Calculated properties

crystal	symmetry	theory	volume [Å³/atom]
rhombohedral Pd3 Se2 Tl2	R-3m	PBEsol	20.3